DFT (PBEsol) predicts that KRbSrZn2Se4 (Cm) (remark: without LO-TO splitting) has an ω_max(Γ) of 234 1/cm. HSE06 hybrid DFT predicts that CaClNSr (No. 160) has a calculated band gap of 3.18 eV. HSE06 hybrid DFT predicts that ClLaSe (No. 62) (fixed LaTeCl cell) has a calculated band gap of 2.53 eV. HSE06 hybrid DFT gives Co2SnGe2 (P-3m1) (on the lattice of Co2GaGe2) a D(E) averaged from about 0.2 eV below to about 0.2 eV above E_F of 0.257 states/eV per atom.